Simulation summary

crystal, space group, case, functional, remark, result
C, "Fd3̄m, #227", "O-vacancy complex, charge -2, spin 1, about Cs symmetry, nucleus: C with 3 C at 1.49 to 1.50 Å, 2.69 Å from the atom with the most spin, mean of 2 alike", r²SCAN on HSE06 geometries, in a test radical the isotropic part was over 25% off the all-electron value, ¹³C isotropic hyperfine parameter a_iso 148 MHz; b(¹³C) (where A∥ = a + 2b) 27.5 MHz
3C-SiC, "F4̄3m, #216", "C-site O, 3C polytype, charge +1, spin 1/2, about Td symmetry, nucleus: C with 4 Si at 1.88 to 1.89 Å, 4.66 Å from the atom with the most spin, mean of 12 alike", PBEsol on HSE06 geometries, the cell is far too small for this state, ¹³C isotropic hyperfine parameter a_iso 19.0 MHz; b(¹³C) (where A∥ = a + 2b) 0.04 MHz; integrated spin magnetization in the atom's Voronoi volume 0.004 electrons